1. h-BN [P63/mmc], B on N's site next to interstitial H: HSE06 hybrid DFT (remark: B_N–H_i(-3) may not be converged; at or just beyond a band edge in HSE06) (−/3−) transition level above the valence band 5.78 eV, (−/3−) transition level below the conduction band -0.23 eV
2. CuC₃NH₄I [P1̄, #2], substitutional silicon impurity at the nitrogen site (Si_N): HSE06 hybrid DFT (+/0) donor level above the valence band 0.32 eV, donor ionization energy (+/0) 1.71 eV, acceptor ionization energy (0/−) 1.08 eV, (0/−) acceptor level below the conduction band 0.95 eV
3. GeTa₂O₆ [Cc, #9], antisite tantalum on the germanium sublattice (Ta_Ge): DD-RSH-CAM (3+/2+) triple donor level above the valence band 1.86 eV, (3+/2+) triple donor level below the conduction band 1.99 eV, (2+/0) transition level above the valence band 2.81 eV, (2+/0) transition level below the conduction band 1.04 eV, acceptor ionization energy (0/−) 3.19 eV, (0/−) acceptor level below the conduction band 0.66 eV
4. sodalite-type Mg₄P₆N₁₂S, substitutional silicon impurity at the nitrogen site (Si_N): HSE06 hybrid DFT acceptor ionization energy (0/−) 3.96 eV, (0/−) acceptor level below the conduction band 2.39 eV
5. La₄N₂Se₃ [C2/c, #15], substitutional dysprosium impurity at the lanthanum site (Dy_La), 8f site at (0.16, 0.42, 0.57): HSE06 hybrid DFT (remark: further charges may be stable; 4f levels left out) (4+/0) transition level above the valence band 0.58 eV, (4+/0) transition level below the conduction band 1.81 eV
6. magnesium oxide, substitutional aluminum impurity at the magnesium site next to hydrogen at an interstitial site (Al_Mg–Hᵢ): r2SCAN meta-GGA (2+/0) transition level above the valence band 3.51 eV
7. wurtzite AlN [P63mc], Hf on Al's site next to a vacancy of N: PBE0 (remark: Hf_Al–v_N(+4) may not be converged; at or just beyond a band edge in HSE06) (4+/3+) transition level above the valence band 0.24 eV, (4+/3+) transition level below the conduction band 6.09 eV
8. chalcopyrite cadmium tin phosphide, substitutional indium impurity at the cadmium site (In_Cd): r2SCAN+rVV10 with HSE06 band edges (remark: further charges may be stable) (+/0) donor level above the valence band 1.19 eV, donor ionization energy (+/0) 0.01 eV
9. Ta₆O₁₉Te₂ [P6₃/m, #176], tellurium self-interstitial (Teᵢ): HSE06 hybrid DFT (remark: further charges may be stable) (4+/2+) transition level above the valence band 2.22 eV, (4+/2+) transition level below the conduction band 2.11 eV, (2+/0) transition level above the valence band 2.83 eV, (2+/0) transition level below the conduction band 1.50 eV, acceptor ionization energy (0/−) 3.02 eV, (0/−) acceptor level below the conduction band 1.32 eV
10. Al₂SnB₂O₆F₂ [I4₁/amd, #141], fluorine vacancy (V_F): HSE06 hybrid DFT (+/0) donor level above the valence band 4.06 eV, donor ionization energy (+/0) 1.28 eV, acceptor ionization energy (0/−) 4.32 eV, (0/−) acceptor level below the conduction band 1.01 eV
11. 4H-silicon carbide, substitutional tantalum impurity at the silicon site (Ta_Si), crystallographic site 2a located at 0, 0, 0: r2SCAN with HSE06 band edges (remark: further charges may be stable) (+/0) donor level above the valence band 2.35 eV, donor ionization energy (+/0) 0.80 eV
12. C10H16N2O7 [P1], N vacancy: DD-RSH-CAM (+/0) donor level above the valence band 1.78 eV, donor ionization energy (+/0) 4.49 eV, acceptor ionization energy (0/−) 3.89 eV, (0/−) acceptor level below the conduction band 2.38 eV
13. barium hydroxybromide [Pnma, #62], antisite bromine on the oxygen sublattice (Br_O): r2SCAN with HSE06 band edges (+/−) transition level above the valence band 4.06 eV, (+/−) transition level below the conduction band 1.69 eV
14. beta-silicon nitride, substitutional magnesium impurity at the silicon site next to a substitutional phosphorus impurity at the silicon site (Mg_Si–P_Si): PBE0 (+/0) donor level above the valence band 0.47 eV, acceptor ionization energy (0/−) 1.28 eV, (−/3−) transition level above the valence band 5.35 eV
15. αII-vanadyl phosphate, substitutional chlorine impurity at the oxygen site (Cl_O), direct coordinates 0.25 0.25 0.75, Wyckoff symbol 2c: r2SCAN+rVV10 with HSE06 band edges (remark: further charges may be stable) (+/0) donor level above the valence band 1.56 eV, donor ionization energy (+/0) 1.54 eV
16. dmitryivanovite (monocalcium aluminate), hydrogen at an interstitial site (Hᵢ): r2SCAN with HSE06 band edges (+/−) transition level above the valence band 4.34 eV, (+/−) transition level below the conduction band 1.92 eV
17. rutile GeO2 [P42/mnm], vacancy of O next to a vacancy of O: r2SCAN meta-GGA (2+/+) double donor level above the valence band 2.02 eV, (+/0) donor level above the valence band 2.05 eV
18. beta-Mo₂SmRbO₈, hydrogen at an interstitial site (Hᵢ): HSE06 hybrid DFT (remark: 4f levels left out) (+/0) donor level above the valence band 3.71 eV, donor ionization energy (+/0) 1.40 eV, acceptor ionization energy (0/−) 4.92 eV, (0/−) acceptor level below the conduction band 0.19 eV
19. bismuth telluroiodide [P2₁/m, #11], bismuth vacancy (V_Bi): r2SCAN+rVV10 with HSE06 band edges (+/−) transition level above the valence band 0.71 eV, (+/−) transition level below the conduction band 1.02 eV, (−/3−) transition level above the valence band 1.10 eV, (−/3−) transition level below the conduction band 0.62 eV
20. AcSF [P4/nmm, #129], substitutional zirconium impurity at the actinium site (Zr_Ac): r2SCAN with HSE06 band edges (remark: further charges may be stable) (+/0) donor level above the valence band 2.35 eV, donor ionization energy (+/0) 0.56 eV
21. Ruddlesden-Popper Sr2HfO4 [I4/mmm], interstitial H: HSE06 hybrid DFT (remark: The perfect crystal gains by a distortion that a defect or a carrier set off in another calculation, so it is probably unstable at 0 K, and these numbers are for the undistorted form) (+/−) transition level above the valence band 3.27 eV, (+/−) transition level below the conduction band 1.99 eV
22. rubidium lanthanum tungstate [C2/m, #12], substitutional nitrogen impurity at the oxygen site (N_O), atomic position 4i: 0.49, 0, 0.65: r2SCAN with HSE06 band edges (remark: further charges may be stable) (3+/+) transition level above the valence band 1.27 eV, (3+/+) transition level below the conduction band 3.93 eV, (+/0) donor level above the valence band 1.42 eV, donor ionization energy (+/0) 3.78 eV, acceptor ionization energy (0/−) 2.20 eV, (0/−) acceptor level below the conduction band 3.00 eV
23. K2Ag4S3 [C2/m], Fe on Ag's site, site 4i at 0.49 0 0.62: HSE06 hybrid DFT (remark: further charges may be stable) (2+/+) double donor level above the valence band 0.11 eV, (2+/+) double donor level below the conduction band 0.76 eV
24. BaPdP₂O₈ [C2/m, #12], substitutional nitrogen impurity at the oxygen site (N_O), Wyckoff 8j, x = 0.01, y = 0.26, z = 0.31: HSE06 hybrid DFT acceptor ionization energy (0/−) 2.43 eV, (0/−) acceptor level below the conduction band 0.17 eV